First-principles data

Formula  Symmetry  Case  Functional  Remark  Result
HfO2/Si(001)  -  O atom (bonded to 2 Si at 1.62 to 1.70 Å with an angle of 133°; 1.6 Å from the defect's centre; 0.1 Å into the Si from the interface) at a Si dangling bond (backed by two Si and one O) (charge +1; 0.9 Å into the Si from the interface) in a stack  r2SCAN ΔSCF on HSE06 geometries  atoms' shifts narrowly missed their lab check; one small model of the interface  O 1s CLS vs. the same atom with the defect absent 0.47 eV
amorphous Al2O3 with 7.2 OH per nm²  -  O atom (bonded to H and P; donating an H bond to O) of intact adsorbed BuPO3H2, coverage 0.45 per nm²  HSE06 ΔSCF on r2SCAN+rVV10 geometries  not checked against measurements; one small patch, and a learned potential made the glass; the surface is metastable, as it has a lower form  core-level O 1s binding-energy shift (relative to O bonded to H and P in gaseous BuPO3H2) -1.48 eV
HfO2/SiO2 on a (110)-oriented silicon substrate  -  O atom (bonded to 3 Hf at 2.02 to 2.29 Å; 2.5 Å from the defect's centre; 4.5 Å into the amorphous HfO2 from the SiO2/HfO2 interface nearest the channel's lower face) at an O vacancy (charge 0; 4.8 Å into the amorphous HfO2 from the SiO2/HfO2 interface nearest the channel's upper face) in a stack  r2SCAN ΔSCF on HSE06 geometries  atoms' shifts narrowly missed their lab check; one small model of the interface  O 1s CLS vs. the same atom with the defect absent 0.15 eV
a-InGaO (In:Ga = 3:1)  -  O atom (neighbours Ga at 1.92 Å (which has 4 O), Ga at 2.00 Å (5 O), In at 2.32 Å (6 O), In at 2.34 Å (6 O); 2.5 Å from the defect) at an O vacancy (charge +2; the missing O was bonded to 3 In and 1 Ga; nearest metals In at 2.0 Å, In at 2.0 Å, Ga at 2.2 Å, In at 2.6 Å and Ga at 3.7 Å)  r2SCAN ΔSCF  not checked against measurements; a learned potential made the glass; without the cell's charged background, about 0.2 eV higher per unit of positive charge  O 1s binding energy relative to the average for oxygen in the defect-free film 0.54 eV
a-InGaO (In:Ga = 1:5)  -  O atom (neighbours Ga at 1.84 Å (which has 5 O), Ga at 1.88 Å (4 O), Ga at 2.05 Å (4 O); 2.45 Å from the defect) at an O vacancy with one H 2.2 Å away (charge -1; as H on metal; the missing O was bonded to 3 Ga; the metals nearest to the vacant site are Ga at 1.5 Å, Ga at 1.6 Å, Ga at 2.2 Å, In at 3.2 Å and Ga at 3.4 Å)  LAK ΔSCF on r2SCAN geometries  not checked against measurements; a learned potential made the glass; metals trap two of the electrons, and in HSE06 such forms are almost never as stable as charge +1; without the cell's charged background, about 0.2 eV higher per unit of positive charge  O 1s binding energy relative to the average for oxygen in the defect-free film -0.14 eV
SiO2/Si0.75Ge0.25(110) strained to Si  -  O atom (bonded to 1 Si at 1.60 Å and 1 P at 1.60 Å with an angle of 148°; bonded to the added P; 3.0 Å into the amorphous SiO2 from the interface) at a Si dangling bond (backed by three O) with P in place of the Si (charge 0; 4.3 Å into the amorphous SiO2 from the interface) in a stack  r2SCAN ΔSCF on HSE06 geometries  atoms' shifts narrowly missed their lab check; one small model of the interface  O 1s binding energy shift relative to the average inside the defect-free amorphous SiO2 -0.05 eV
1L WS2 covered by amorphous HfO2  -  O atom (bonded to 1 O at 1.46 Å and 3 Hf at 2.09 to 2.29 Å; 1.5 Å from the defect's centre; 2.4 Å into the amorphous HfO2 from the interface) at an O dangling bond (backed by three Hf) (charge +1; 1.5 Å into the amorphous HfO2 from the interface) in a stack  r2SCAN ΔSCF on HSE06+D3(BJ) geometries  atoms' shifts narrowly missed their lab check; one small model of the interface; the defect has rebonded away from its first site  O 1s CLS vs. the same atom with the defect absent 3.21 eV
ZrSiO4  I41/amd  vacancy of Zr next to interstitial H, charge -1, atom: O with 1 O at 1.49 Å, 1 Si at 1.71 Å and 1 Zr at 2.39 Å, 2.3 Å from the defect  HSE06 ΔSCF on r2SCAN geometries  such values missed their lab check  O 1s core-level shift (CLS) referenced to the ideal bulk crystal 2.32 eV